Computed values

| Compound | Theory | Remark | Schottky barrier height for electrons [eV] | Schottky barrier height for holes [eV] |
|---|---|---|---|---|
| Pm-3m NdZn(111) on P-3m1 Ba5Nb4O15(0001) | r2SCAN+rVV10 with HSE06 band edges | this method failed a lab check: a barrier's change between two metals on one substrate; 4f levels left out | 0.503 | 3.60 |